tetragonal Ca4 Cd1 O5 in I4/mmm by r2SCAN → ρ_calc 4.30 g/cc, energy relative to competing phases 3 meV/atom, cohesive energy E_c 5.19 eV atom⁻¹
trigonal Cr1 Mn1 O7 Ti1(0001) surface in P-3 by r²SCAN+U+rVV10 → E_surf 0.16 J m⁻²
hexagonal La1 Ni1 Sb1(10-12) surface in P6_3/mmc, no spin by r2SCAN → E_surf 0.88 J m⁻²
triclinic Cr1 Ge8 Na2 Te11(20-1) surface in P1 by r2SCAN → E_surf 0.21 J m⁻²
trigonal Br2 C2 Mg1 S2 Tm4 in P-3m1, against: TiO2 by G0W0@r²SCAN (remark: 4f levels left out) → calculated G₀W₀ quasiparticle band gap 1.63 eV
monoclinic O6 Sc3 Y1 in P2_1/m by r2SCAN → bulk modulus 182 GPa
cubic H6 Ru1 Sn2 in Fm-3m by r²SCAN+rVV10 → formation energy 0.22 eV atom⁻¹
tetragonal Ba4 Bi4 Ti1(102) surface in P-42_1c by r²SCAN+rVV10 → E_surf 0.49 J m⁻²
trigonal Hf6 N9 Rb2 in P-31m by r2SCAN → calculated bandgap 0.00 eV
orthorhombic Cu1 Si1 Zr1 in Pnma by r2SCAN → net magnetization 0.00 μB/atom
triclinic Lu2 Mn1 O6 Rh1 in P-1 by HSE06 → V/N 10.9 Å³ per atom
zircon-type TiSiO4 by r²SCAN+U → ρ_calc 3.99 g/cc, energy relative to competing phases 118 meV/atom
rhombohedral Sc2 Te3 in R-3c by HSE06 → calculated E_g^dir 1.11 eV, calculated band gap with SOC 0.71 eV
orthorhombic Bi5 Cl4 I4 La3 O8 in Cmm2, substitutional Pb impurity at the Bi site (Pb(Bi)) by the study of a defect (r²SCAN+rVV10, against HSE06's band edges, with one trapped carrier's self-interaction removed) → mid-gap defect formation energy in the most favourable chemical-potential limit 0.26 eV
Ti2CrB6 in P6/mmm, (11-21) surface, slab: large by BEEF-vdW, on RPBE's structures → ΔE_ads of Cl* (DFT, BEEF-vdW) -1.44 eV, BEEF-vdW adsorption energy of OH -1.22 eV, ΔΔE_ads(Cl − OH) from DFT with BEEF-vdW -0.22 eV
orthorhombic Be1 K1 N1 in Cmce by r2SCAN → bulk modulus 59 GPa
monoclinic BaB5C2N2H3 in Cm by HSE06 → calculated E_g^dir 3.14 eV, calculated band gap with SOC 2.85 eV, ρ_calc 3.10 g/cc, energy relative to competing phases 35 meV/atom
monoclinic C1 Hf1 N2 Ti2 in C2/m by r2SCAN → ρ_calc 8.27 g/cc, energy relative to competing phases 40 meV/atom, cohesive energy E_c 7.14 eV atom⁻¹, total DOS at the Fermi energy 0.34 per eV per atom
orthorhombic C14 Ge1 Si13 in Pmm2 by r²SCAN+rVV10 → net magnetization 0.00 μB/atom
CsSrRu3RhAs4 in Pmm2 by r2SCAN → average surface energy γ_avg of the Wulff particle 0.67 J m⁻², percentage area of the main crystallographic form in the equilibrium habit 58 %, Wulff shape flatness 3.28, elongation of the equilibrium crystal habit 1, sphericity Ψ of the equilibrium particle shape 0.75, energy of formation of a 5 nm nanocrystal -0.550 eV atom⁻¹
monoclinic Al2 Be2 Ge1 Ni1 O8(10-1) surface in P2_1/m by r²SCAN+U → E_surf 1.92 J m⁻²
trigonal Ca1 Hf1 N3 Sc1 in P3_112 by HSE06 → calculated E_g^dir 2.19 eV, calculated band gap with SOC 1.37 eV
Mn2Co4AlAs in I41/amd by r2SCAN → V/N 11.5 Å³ per atom
monoclinic O5 S1 Si1 in C2/c by r2SCAN → ρ_calc 3.30 g/cc, energy relative to competing phases 72 meV/atom, cohesive energy E_c 5.00 eV atom⁻¹
monoclinic Mg2 N3 Sb1 in C2/m by r2SCAN → ρ_calc 5.49 g/cc, energy relative to competing phases -17 meV/atom, cohesive energy E_c 3.92 eV atom⁻¹
orthorhombic Mo1 O32 Sn11 Ti4 in Fmmm by r²SCANh → calculated bandgap 1.46 eV
monoclinic Fe1 Mn2 Na1 O6 in C2/m by r²SCAN+U, with faces that a learned potential relaxed and DFT didn't → formation energy of a 5 nm nanoparticle from MLIP-relaxed slabs (no DFT relaxation) -1.769 eV atom⁻¹
monoclinic Au1 Br28 C15 Hf30 Sb1 Te1(001) surface in Cm by the study of adsorption in HSE06+D4 (starting from r²SCAN's structures) → ΔE_H* (HSE06+D4) -0.59 eV, energy of adsorption of OH from the D4-corrected HSE06 hybrid functional 0.10 eV, HSE06-D4 adsorption energy of H relative to that of OH -0.69 eV
BaLa2GeS2 in P-3m1, (01-12) surface by r2SCAN → E_surf 0.53 J m⁻²
monoclinic Be1 Cu3 Li1 S6 Se1 Si2(010) surface in Cc, slab: large by the study of adsorption in HSE06+D4 (starting from r²SCAN's structures) (remark: at this coverage) → ΔE_H* (HSE06+D4) -0.06 eV
dolomite-type MgSn(BO3)2 by r2SCAN → ρ_calc 4.52 g/cc, energy relative to competing phases -22 meV/atom, cohesive energy E_c 5.96 eV atom⁻¹
trigonal Be2 S3 Zn1 in P3_1 by r2SCAN → V/N 16.0 Å³ per atom